Computed values

According to DFT-HSE06, Zn on Y's site in cubic Y2O3 (Ia-3) (on the Y site with 6 O neighbours at a mean 2.28 Å, net spin 2 μB at charge +1 and 1 μB at charge 0) (remark: the same atoms are lower as another defect) has a total mass-weighted distortion ΔQ (+1/0) of 2.76 amu^½ Å and a largest shift in atomic position between the relaxed +1 and 0 charge states of 0.18 Å.

According to HISS, Hf on Ga's site next to a vacancy of Ga in beta-Ga2O3 (C2/m) (on the Ga site with 4 O neighbours at a mean 1.84 Å and the Ga site with 4 O neighbours at a mean 1.84 Å, net spin 2 μB at charge +2 and 1 μB at charge +1) (remark: one charge is never the lowest (negative U); the pair isn't bound at some charges) has a total mass-weighted distortion ΔQ (+2/+1) of 6.84 amu^½ Å and a largest shift in atomic position between the relaxed +2 and +1 charge states of 0.67 Å.